| Crystal | Space group | Functional | Bulk modulus B0 [GPa] |
|---|---|---|---|
| ScAl | Pm-3m | r²SCAN | 81 |